| crystal | space group | system | method | substitution energy E_sub [eV] |
|---|---|---|---|---|
| Cd₂Zn₃S₂Te₃ | Cm | gallium dopant on a cadmium site (next to 4 Te), 1 in 6 | PBEsol | 0.53 |
| Hf5Ti2C7 | C2/m | P substituting for C (site 2 of 4), 1 in 21 | PBEsol | 0.57 |